Within r2SCAN meta-GGA, BaIn4O7 in Pmmn is found to have an absorption edge at α = 10 μm⁻¹ of 3.220 eV, an optical reflectivity at a wavelength of 589 nm of 13.63 %, an optical constant n at 589 nm of 2.170, an extinction coefficient κ (λ = 589 nm) of 0.014, an optical constant n at 193 nm of 1.889 and an extinction coefficient κ (λ = 193 nm) of 0.629.
AuCl₃ in #14 (under +1.5% shear between [001] and [010]) was studied in evGW@r2SCAN, where its absorption edge at α = 10 μm⁻¹ equals 4.266 eV, its optical reflectivity at a wavelength of 589 nm equals 12.08 %, its optical constant n at 589 nm equals 2.065, its extinction coefficient κ (λ = 589 nm) equals 0.000, its optical constant n at 193 nm equals 2.863 and its extinction coefficient κ (λ = 193 nm) equals 0.890.
Within HSE06 hybrid DFT, CdZnMg₄O₆ in #5 is found to have an absorption edge at α = 10 μm⁻¹ of 5.274 eV, an optical reflectivity at a wavelength of 589 nm of 8.123 %, an optical constant n at 589 nm of 1.797, an extinction coefficient κ (λ = 589 nm) of 0.000, an optical constant n at 193 nm of 2.022 and an extinction coefficient κ (λ = 193 nm) of 0.299.
Within DD-r2SCANH, CoNaRb₂H₆ in #164 (under +3.6% shear between [0001] and [11̄00]) is found to have an absorption edge at α = 10 μm⁻¹ of 8.305 eV, an optical reflectivity at a wavelength of 589 nm of 4.457 %, an optical constant n at 589 nm of 1.535, an extinction coefficient κ (λ = 589 nm) of 0.000, an optical constant n at 193 nm of 1.743 and an extinction coefficient κ (λ = 193 nm) of 0.000.
ScBiO4 in Cmmm (+1% biaxial strain in the (010) plane, other dimensions held) was studied in HSE06 hybrid DFT, where its absorption edge at α = 10 μm⁻¹ equals 3.425 eV, its optical reflectivity at a wavelength of 589 nm equals 14.75 %, its optical constant n at 589 nm equals 2.247, its extinction coefficient κ (λ = 589 nm) equals 0.013, its optical constant n at 193 nm equals 2.167 and its extinction coefficient κ (λ = 193 nm) equals 0.472.
Within r2SCAN meta-GGA, Pb3ZnSeTe3 in P3m1 is found to have an absorption edge at α = 10 μm⁻¹ of 1.866 eV, an optical reflectivity at a wavelength of 589 nm of 29.87 %, an optical constant n at 589 nm of 3.306, an extinction coefficient κ (λ = 589 nm) of 0.561, an optical constant n at 193 nm of 0.951 and an extinction coefficient κ (λ = 193 nm) of 1.825.
AlIn₄P₄Sb in #44 was studied in r2SCAN meta-GGA, where its absorption edge at α = 10 μm⁻¹ equals 2.296 eV, its optical reflectivity at a wavelength of 589 nm equals 32.64 %, its optical constant n at 589 nm equals 3.630, its optical constant n at 193 nm equals 1.254 and its extinction coefficient κ (λ = 193 nm) equals 2.484.
orthorhombic SiS2 in Ibam was studied in rev-vdW-DF2 (remark: doubtful: it relaxed to a cell whose proportions differ from the given one's by over 8%), where its absorption edge at α = 10 μm⁻¹ equals 3.903 eV, its optical reflectivity at a wavelength of 589 nm equals 16.99 %, its optical constant n at 589 nm equals 2.403, its extinction coefficient κ (λ = 589 nm) equals 0.000, its optical constant n at 193 nm equals 3.000 and its extinction coefficient κ (λ = 193 nm) equals 1.485.
Within HSE06 hybrid DFT, YLuN2 in P-3m1 (at 16 GPa) is found to have an absorption edge at α = 10 μm⁻¹ of 1.546 eV, an optical reflectivity at a wavelength of 589 nm of 29.11 %, an optical constant n at 589 nm of 2.951, an optical constant n at 193 nm of 2.349 and an extinction coefficient κ (λ = 193 nm) of 0.806.
chalcopyrite CdGeP₂ in #122 (under biaxial strain of +2.4% in the (110) plane) was studied in DFT-LDA, where its absorption edge at α = 10 μm⁻¹ equals 1.563 eV, its optical reflectivity at a wavelength of 589 nm equals 43.29 %, its optical constant n at 589 nm equals 3.906, its extinction coefficient κ (λ = 589 nm) equals 1.866, its optical constant n at 193 nm equals 1.229 and its extinction coefficient κ (λ = 193 nm) equals 2.441. Experimentally, unstrained CdGeP2 (chalcopyrite, I-42d) has a refractive index of 3.15 (at 10600 nm).
Within M06-HF, Cu₂BaSe₂ in #62 is found to have an absorption edge at α = 10 μm⁻¹ of 7.297 eV, an optical reflectivity at a wavelength of 589 nm of 13.39 %, an optical constant n at 589 nm of 2.155, an extinction coefficient κ (λ = 589 nm) of 0.000, an optical constant n at 193 nm of 2.585 and an extinction coefficient κ (λ = 193 nm) of 0.000.
Al₂SiO₅ in #58 was studied in evGW@r2SCAN, where its absorption edge at α = 10 μm⁻¹ equals 10.13 eV, its optical reflectivity at a wavelength of 589 nm equals 4.424 %, its optical constant n at 589 nm equals 1.533, its extinction coefficient κ (λ = 589 nm) equals 0.000, its optical constant n at 193 nm equals 1.608 and its extinction coefficient κ (λ = 193 nm) equals 0.000. Experiment gives it a refractive index of 1.638 (andalusite, single crystal, at 589 nm, mean of principal indices).
Within r2SCAN meta-GGA, Ga₆As₃P₂Sb in #8 (+3% axial strain in the [001] direction) is found to have an absorption edge at α = 10 μm⁻¹ of 1.539 eV, an optical reflectivity at a wavelength of 589 nm of 40.76 %, an optical constant n at 193 nm of 1.184 and an extinction coefficient κ (λ = 193 nm) of 2.535.
Within TM, AlGa₂B₂N₅ in #44 is found to have an absorption edge at α = 10 μm⁻¹ of 4.528 eV, an optical reflectivity at a wavelength of 589 nm of 16.68 %, an optical constant n at 589 nm of 2.381, an extinction coefficient κ (λ = 589 nm) of 0.000, an optical constant n at 193 nm of 2.998 and an extinction coefficient κ (λ = 193 nm) of 0.719.
Within DFT-LDA, B₄BiAsSb₂ in #38 (under biaxial strain of -0.8% in the (001) plane) is found to have an absorption edge at α = 10 μm⁻¹ of 2.571 eV, an optical reflectivity at a wavelength of 589 nm of 36.55 %, an optical constant n at 589 nm of 4.056, an extinction coefficient κ (λ = 589 nm) of 0.087, an optical constant n at 193 nm of 1.490 and an extinction coefficient κ (λ = 193 nm) of 3.241.
Pb₃Te₂Br₂ in #12 (under biaxial strain of +1.5% in the (001) plane) was studied in DFT (PBEsol), where its absorption edge at α = 10 μm⁻¹ equals 1.661 eV, its optical reflectivity at a wavelength of 589 nm equals 47.92 %, its optical constant n at 589 nm equals 4.593, its extinction coefficient κ (λ = 589 nm) equals 1.999, its optical constant n at 193 nm equals 1.171 and its extinction coefficient κ (λ = 193 nm) equals 1.205.
SnO₂ in #40 was studied in DD-RSH-CAM, where its absorption edge at α = 10 μm⁻¹ equals 6.392 eV, its optical reflectivity at a wavelength of 589 nm equals 4.273 %, its optical constant n at 589 nm equals 1.521, its extinction coefficient κ (λ = 589 nm) equals 0.000, its optical constant n at 193 nm equals 1.941 and its extinction coefficient κ (λ = 193 nm) equals 0.165. In experiments on SnO2 (P42/mnm), the refractive index is 1.997 (at 589 nm).
PbZrCa₂O₆ in #14 (lattice fixed to that of Sr₂ZrPbO₆) was studied in DFT (PBEsol), where its absorption edge at α = 10 μm⁻¹ equals 2.608 eV, its optical reflectivity at a wavelength of 589 nm equals 19.95 %, its optical constant n at 589 nm equals 2.615, its extinction coefficient κ (λ = 589 nm) equals 0.001, its optical constant n at 193 nm equals 2.180 and its extinction coefficient κ (λ = 193 nm) equals 1.337.
Within mBJ, CsClF₆ in #166 is found to have an absorption edge at α = 10 μm⁻¹ of 3.868 eV, an optical reflectivity at a wavelength of 589 nm of 6.986 %, an optical constant n at 589 nm of 1.718, an extinction coefficient κ (λ = 589 nm) of 0.000, an optical constant n at 193 nm of 1.598 and an extinction coefficient κ (λ = 193 nm) of 0.000.
CdPb₄SeTe₄ in #139 was studied in B3LYP, where its absorption edge at α = 10 μm⁻¹ equals 2.053 eV, its optical reflectivity at a wavelength of 589 nm equals 51.71 %, its optical constant n at 589 nm equals 6.047, its extinction coefficient κ (λ = 589 nm) equals 0.657, its optical constant n at 193 nm equals 1.036 and its extinction coefficient κ (λ = 193 nm) equals 1.575.
PtSnSr₂O₆ in #225 was studied in HSE06 hybrid DFT, where its absorption edge at α = 10 μm⁻¹ equals 3.956 eV, its optical reflectivity at a wavelength of 589 nm equals 14.34 %, its optical constant n at 589 nm equals 2.219, its extinction coefficient κ (λ = 589 nm) equals 0.002, its optical constant n at 193 nm equals 2.383 and its extinction coefficient κ (λ = 193 nm) equals 1.147.
GaY₃O₆ in #36 was studied in DFT (PBEsol), where its absorption edge at α = 10 μm⁻¹ equals 4.758 eV, its optical reflectivity at a wavelength of 589 nm equals 13.08 %, its optical constant n at 589 nm equals 2.133, its extinction coefficient κ (λ = 589 nm) equals 0.000, its optical constant n at 193 nm equals 2.611 and its extinction coefficient κ (λ = 193 nm) equals 0.765.
Within r2SCAN meta-GGA, FeRuHfGe in #216 (lattice fixed to that of TiRuFeGe) is found to have an absorption edge at α = 10 μm⁻¹ of 1.216 eV, an optical reflectivity at a wavelength of 589 nm of 51.07 %, an optical constant n at 589 nm of 5.242, an extinction coefficient κ (λ = 589 nm) of 1.972, an optical constant n at 193 nm of 2.099 and an extinction coefficient κ (λ = 193 nm) of 2.916.
NaAlS2 in R3m (on the lattice of AgAlS2) was studied in r2SCAN meta-GGA, where its absorption edge at α = 10 μm⁻¹ equals 4.386 eV, its optical reflectivity at a wavelength of 589 nm equals 16.14 %, its optical constant n at 589 nm equals 2.343, its extinction coefficient κ (λ = 589 nm) equals 0.000, its optical constant n at 193 nm equals 2.899 and its extinction coefficient κ (λ = 193 nm) equals 1.480.